Calculated properties

compound; case; functional; remark; transition level above valence band of orthorhombic Hf0.5Zr0.5O2 (+1/-1) [eV]
H atom in an interstitial position near the boundary between orthorhombic Hf0.5Zr0.5O2(100) and amorphous SiO2; 2.7 Å inside a-SiO2 from interface 2, coordinated by 1 O (q = +1) or by 1 Si and 1 Zr (q = -1); TASK; "one site in one model; its depth differs with its charge; the same calculation in HSE06 missed its lab check"; 3.97